{"formula": "Co-substituted ZnO in the rocksalt structure (Co cation-site fraction 16.7%)", "case": "relaxed lattice parameters and positions (zero stress), one Zn40Co8O48 SQS, no configurational averaging", "xc": "DFT-r2SCAN", "remark": "the same calculation in r2SCAN+rVV10 missed its lab check; a structure has almost no gap, so the k-mesh may be too coarse", "energy relative to the wurtzite phase [meV per formula unit]": 179.4}